## YCu2Zn (Pnma)
MACE-MPA-0 (machine-learned potential) results
remark: without LO-TO splitting
highest phonon wavenumber at q = 0 (without LO–TO splitting): 187 cm⁻¹

## AuCu3In (Imma)
GGA-PBEsol results
remark: without LO-TO splitting
highest phonon wavenumber at q = 0 (without LO–TO splitting): 238 cm⁻¹

## BaGaTaO5 (C2/c)
GGA-PBEsol results
remark: without LO-TO splitting
highest phonon wavenumber at q = 0 (without LO–TO splitting): 887 cm⁻¹

## Ag8Cu (R-3)
GGA-PBEsol results
remark: without LO-TO splitting
highest phonon wavenumber at q = 0 (without LO–TO splitting): 178 cm⁻¹

## SrCuP (P-6m2, no. 187)
GGA-PBEsol results
remark: without LO-TO splitting
highest phonon wavenumber at q = 0 (without LO–TO splitting): 279 cm⁻¹

## MnAuO3 (P21/m)
PET-OMat-S (machine-learned potential) results
remark: not the ground state; without LO-TO splitting
highest phonon wavenumber at q = 0 (without LO–TO splitting): 695 cm⁻¹

## MgCd<sub>2</sub>Hg<sub>2</sub>Se<sub>5</sub> (I-4m2, no. 119)
MACE-MPA-0 (machine-learned potential) results
remark: without LO-TO splitting
highest phonon wavenumber at q = 0 (without LO–TO splitting): 270 cm⁻¹

## Zn<sub>2</sub>InAl<sub>2</sub> (I4/mmm, no. 139)
GGA-PBEsol results
remark: without LO-TO splitting
highest phonon wavenumber at q = 0 (without LO–TO splitting): 302 cm⁻¹

## CsK<sub>2</sub>AsO<sub>4</sub> (I-42m, no. 121)
GGA-PBEsol results
remark: without LO-TO splitting
highest phonon wavenumber at q = 0 (without LO–TO splitting): 763 cm⁻¹

## ordered Ta<sub>0.2</sub>Nb<sub>0.8</sub>Mn (P4/mmm, no. 123)
PET-OMat-S (machine-learned potential) results
remark: without LO-TO splitting
highest phonon wavenumber at q = 0 (without LO–TO splitting): 296 cm⁻¹

## YTaN<sub>2</sub>O (Pmc2<sub>1</sub>, no. 26)
GGA-PBEsol results
remark: without LO-TO splitting
highest phonon wavenumber at q = 0 (without LO–TO splitting): 917 cm⁻¹

## strontium arsenide (Sr<sub>3</sub>As<sub>2</sub>) (P-3m1, no. 164)
GGA-PBEsol results
remark: without LO-TO splitting
highest phonon wavenumber at q = 0 (without LO–TO splitting): 160 cm⁻¹